gaseous Ir(NMe2)3 (name: tris(dimethylamido)iridium) was studied in G0W0@ωB97X-D3(BJ)//ωB97X-D3(BJ) (remark: not checked against measurements), where its ionisation energy of occupied level 1, counted from the highest, degenerate levels grouped equals 6.7 eV, its ionisation energy of occupied level 2, counted from the highest, degenerate levels grouped equals 7.4 eV, its ionisation energy of occupied level 3, counted from the highest, degenerate levels grouped equals 7.6 eV, its ionisation energy of occupied level 4, counted from the highest, degenerate levels grouped equals 9.0 eV, its ionisation energy of occupied level 5, counted from the highest, degenerate levels grouped equals 12.5 eV and its ionisation energy of occupied level 6, counted from the highest, degenerate levels grouped equals 12.9 eV. Within G0W0@ωB97X-D3(BJ)//ωB97X-D3(BJ), gaseous PdH2 (name: palladium dihydride) (remark: not checked against measurements; a species has a lower, rearranged form) is found to have an ionisation energy of occupied level 1, counted from the highest, degenerate levels grouped of 9.1 eV, an ionisation energy of occupied level 2, counted from the highest, degenerate levels grouped of 10.0 eV, an ionisation energy of occupied level 3, counted from the highest, degenerate levels grouped of 10.4 eV, an ionisation energy of occupied level 4, counted from the highest, degenerate levels grouped of 11.2 eV, an ionisation energy of occupied level 5, counted from the highest, degenerate levels grouped of 11.6 eV and an ionisation energy of occupied level 6, counted from the highest, degenerate levels grouped of 11.7 eV. Within G0W0@ωB97X-D3(BJ)//ωB97X-D3(BJ), gaseous GaMePh (name: methyl(phenyl)gallium) (remark: not checked against measurements) is found to have an ionisation energy of occupied level 1, counted from the highest, degenerate levels grouped of 7.2 eV, an ionisation energy of occupied level 2, counted from the highest, degenerate levels grouped of 9.2 eV, an ionisation energy of occupied level 3, counted from the highest, degenerate levels grouped of 9.5 eV, an ionisation energy of occupied level 4, counted from the highest, degenerate levels grouped of 10.0 eV, an ionisation energy of occupied level 5, counted from the highest, degenerate levels grouped of 12.1 eV and an ionisation energy of occupied level 6, counted from the highest, degenerate levels grouped of 12.3 eV. gaseous Ti(CH2tBu)Cl3 (name: trichloro(neopentyl)titanium) was studied in G0W0@ωB97X-D3(BJ)//ωB97X-D3(BJ) (remark: not checked against measurements), where its ionisation energy of occupied level 1, counted from the highest, degenerate levels grouped equals 10.2 eV, its ionisation energy of occupied level 2, counted from the highest, degenerate levels grouped equals 11.5 eV, its ionisation energy of occupied level 3, counted from the highest, degenerate levels grouped equals 11.7 eV, its ionisation energy of occupied level 4, counted from the highest, degenerate levels grouped equals 12.1 eV, its ionisation energy of occupied level 5, counted from the highest, degenerate levels grouped equals 12.2 eV and its ionisation energy of occupied level 6, counted from the highest, degenerate levels grouped equals 12.6 eV. Within G0W0@ωB97X-D3(BJ)//ωB97X-D3(BJ), gaseous S(OEt)2 (name: diethoxosulfur) is found to have an ionisation energy of occupied level 1, counted from the highest, degenerate levels grouped of 8.7 eV, an ionisation energy of occupied level 2, counted from the highest, degenerate levels grouped of 11.0 eV, an ionisation energy of occupied level 3, counted from the highest, degenerate levels grouped of 12.6 eV, an ionisation energy of occupied level 4, counted from the highest, degenerate levels grouped of 12.6 eV, an ionisation energy of occupied level 5, counted from the highest, degenerate levels grouped of 13.4 eV and an ionisation energy of occupied level 6, counted from the highest, degenerate levels grouped of 14.1 eV. Within G0W0@ωB97X-D3(BJ)//ωB97X-D3(BJ), gaseous TiCl3(OtBu) (name: (tert-butoxo)trichlorotitanium) (remark: not checked against measurements) is found to have an ionisation energy of occupied level 1, counted from the highest, degenerate levels grouped of 11.2 eV, an ionisation energy of occupied level 2, counted from the highest, degenerate levels grouped of 11.3 eV, an ionisation energy of occupied level 3, counted from the highest, degenerate levels grouped of 12.1 eV, an ionisation energy of occupied level 4, counted from the highest, degenerate levels grouped of 12.2 eV, an ionisation energy of occupied level 5, counted from the highest, degenerate levels grouped of 12.5 eV and an ionisation energy of occupied level 6, counted from the highest, degenerate levels grouped of 12.9 eV. gaseous InH3(PMe3) (name: trihydrido(trimethylphosphine)indium) was studied in G0W0@ωB97X-D3(BJ)//ωB97X-D3(BJ), where its ionisation energy of occupied level 1, counted from the highest, degenerate levels grouped equals 9.4 eV. Within G0W0@ωB97X-D3(BJ)//ωB97X-D3(BJ), gaseous Mo(EtCp)(CO)(NO) (name: carbonyl(ethylcyclopentadienyl)(nitrosyl)molybdenum) (remark: not checked against measurements) is found to have an ionisation energy of occupied level 1, counted from the highest, degenerate levels grouped of 7.1 eV, an ionisation energy of occupied level 2, counted from the highest, degenerate levels grouped of 7.9 eV, an ionisation energy of occupied level 3, counted from the highest, degenerate levels grouped of 8.1 eV, an ionisation energy of occupied level 4, counted from the highest, degenerate levels grouped of 9.6 eV, an ionisation energy of occupied level 5, counted from the highest, degenerate levels grouped of 9.8 eV and an ionisation energy of occupied level 6, counted from the highest, degenerate levels grouped of 12.6 eV. gaseous Sn(NH2)2 (name: diamidotin) was studied in G0W0@ωB97X-D3(BJ)//ωB97X-D3(BJ), where its ionisation energy of occupied level 1, counted from the highest, degenerate levels grouped equals 9.0 eV. gaseous SiH3(nPr) (name: propylsilane) was studied in G0W0@ωB97X-D3(BJ)//ωB97X-D3(BJ), where its ionisation energy of occupied level 1, counted from the highest, degenerate levels grouped equals 11.0 eV, its ionisation energy of occupied level 2, counted from the highest, degenerate levels grouped equals 12.1 eV, its ionisation energy of occupied level 3, counted from the highest, degenerate levels grouped equals 12.4 eV, its ionisation energy of occupied level 4, counted from the highest, degenerate levels grouped equals 12.7 eV, its ionisation energy of occupied level 5, counted from the highest, degenerate levels grouped equals 13.9 eV and its ionisation energy of occupied level 6, counted from the highest, degenerate levels grouped equals 14.0 eV. Within G0W0@ωB97X-D3(BJ)//ωB97X-D3(BJ), gaseous SbCl4 (name: antimony tetrachloride) (remark: not checked against measurements) is found to have an ionisation energy of occupied level 1, counted from the highest, degenerate levels grouped of 9.5 eV, an ionisation energy of occupied level 2, counted from the highest, degenerate levels grouped of 12.0 eV, an ionisation energy of occupied level 3, counted from the highest, degenerate levels grouped of 12.2 eV, an ionisation energy of occupied level 4, counted from the highest, degenerate levels grouped of 12.4 eV, an ionisation energy of occupied level 5, counted from the highest, degenerate levels grouped of 12.8 eV and an ionisation energy of occupied level 6, counted from the highest, degenerate levels grouped of 13.0 eV. gaseous MnH2 (name: manganese dihydride) was studied in G0W0@ωB97X-D3(BJ)//ωB97X-D3(BJ) (remark: not checked against measurements), where its ionisation energy of occupied level 1, counted from the highest, degenerate levels grouped equals 9.8 eV, its ionisation energy of occupied level 2, counted from the highest, degenerate levels grouped equals 10.9 eV, its ionisation energy of occupied level 3, counted from the highest, degenerate levels grouped equals 11.7 eV, its ionisation energy of occupied level 4, counted from the highest, degenerate levels grouped equals 13.6 eV, its ionisation energy of occupied level 5, counted from the highest, degenerate levels grouped equals 14.0 eV and its ionisation energy of occupied level 6, counted from the highest, degenerate levels grouped equals 14.1 eV. gaseous CHBr3 (name: tribromomethane) was studied in G0W0@ωB97X-D3(BJ)//ωB97X-D3(BJ), where its ionisation energy of occupied level 1, counted from the highest, degenerate levels grouped equals 10.4 eV, its ionisation energy of occupied level 2, counted from the highest, degenerate levels grouped equals 10.9 eV, its ionisation energy of occupied level 3, counted from the highest, degenerate levels grouped equals 11.7 eV, its ionisation energy of occupied level 4, counted from the highest, degenerate levels grouped equals 14.8 eV and its ionisation energy of occupied level 5, counted from the highest, degenerate levels grouped equals 16.2 eV. gaseous AsOF3 (name: trifluorooxoarsenic) was studied in G0W0@ωB97X-D3(BJ)//ωB97X-D3(BJ), where its ionisation energy of occupied level 1, counted from the highest, degenerate levels grouped equals 13.2 eV, its ionisation energy of occupied level 2, counted from the highest, degenerate levels grouped equals 15.4 eV, its ionisation energy of occupied level 3, counted from the highest, degenerate levels grouped equals 16.9 eV, its ionisation energy of occupied level 4, counted from the highest, degenerate levels grouped equals 17.7 eV, its ionisation energy of occupied level 5, counted from the highest, degenerate levels grouped equals 18.5 eV and its ionisation energy of occupied level 6, counted from the highest, degenerate levels grouped equals 19.6 eV. Within G0W0@ωB97X-D3(BJ)//ωB97X-D3(BJ), gaseous Si(OMe)2(OEt) (name: ethoxodimethoxosilicon) (remark: not checked against measurements) is found to have an ionisation energy of occupied level 1, counted from the highest, degenerate levels grouped of 7.9 eV, an ionisation energy of occupied level 2, counted from the highest, degenerate levels grouped of 10.9 eV, an ionisation energy of occupied level 3, counted from the highest, degenerate levels grouped of 11.1 eV, an ionisation energy of occupied level 4, counted from the highest, degenerate levels grouped of 11.6 eV, an ionisation energy of occupied level 5, counted from the highest, degenerate levels grouped of 11.9 eV and an ionisation energy of occupied level 6, counted from the highest, degenerate levels grouped of 12.1 eV. gaseous GeF4 (name: germanium tetrafluoride) was studied in G0W0@ωB97X-D3(BJ)//ωB97X-D3(BJ), where its ionisation energy of occupied level 1, counted from the highest, degenerate levels grouped equals 16.2 eV, its ionisation energy of occupied level 2, counted from the highest, degenerate levels grouped equals 16.8 eV and its ionisation energy of occupied level 3, counted from the highest, degenerate levels grouped equals 18.5 eV.